Formula	Space group	Method	Unit-cell parameter a [Å]	Length of lattice vector b [Å]	Cell length c [Å]	ρ [g/cc]	Mean nearest-neighbour distance [Å]	d_min(O–first shell) [Å]	observed
TiO2	Pnma	GGA-PBEsol	5.916	3.721	8.999	2.678	1.823	1.768	TiO2 (rutile, P42/mnm): density = 4.25 g/cm³